DFT results

| compound | space group | case | theory | remark | mean distance from C to 2 O neighbours (for the defect's C) [Å] | net spin moment [μB] |
|---|---|---|---|---|---|---|
| monoclinic zirconia | P21/c, monoclinic | defect pair of substitutional lanthanum on the zirconium site and substitutional carbon on the oxygen site, charge +3, at a 3-fold site of O, C1 symmetry | DFT (r2SCAN) | the structure may be metastable in r2SCAN | 1.309 | 0 |
| polar orthorhombic hafnium oxide | Pca21, orthorhombic | defect pair of substitutional tantalum on the hafnium site and substitutional carbon on the oxygen site, charge +3, at a 3-fold site of O, C1 symmetry | DFT (r2SCAN) | - | 1.501 | 0 |